Simulation summary

MgPd11P2 (space group P4/mmm), (114) surface; DFT (r2SCAN); vacuum work function 4.87 eV
Fd-3m TiW(100) [bcc (100)] on P42/mnm MgF2(110), fit 4; r2SCAN+rVV10 (remark: this method failed a lab check: work of separation); ideal work of separation (W_sep) 0.927 J m⁻²
hexagonal WC(112̄0)/monoclinic TaAs₂(101̄) stack; r2SCAN+rVV10; ideal work of separation (W_sep) 2.09 J m⁻²; shortest interatomic distance across the interface 1.95 Å; work function difference (WC minus TaAs₂) -0.272 eV
La(001) on YF3(111) (β-YF3 structure); r2SCAN+rVV10; interfacial separation 1.88 Å